{"formula": "4H-silicon carbide", "case": "B interstitial defect, 4H polytype, charge 0, spin 1/2, about Cs symmetry, nucleus: C with 4 Si at 1.88 to 1.91 Å, 2.99 Å from the atom with the most spin", "xc": "DD-PBE0 on HSE06 geometries", "remark": "this charge is never the stable one", "isotropic ¹³C hyperfine coupling constant [MHz]": 11.7, "dipolar part of the ¹³C hyperfine interaction, (A∥ − A_iso)/2 [MHz]": 0.91, "net spin within the atom's Voronoi cell [electrons]": 0.009}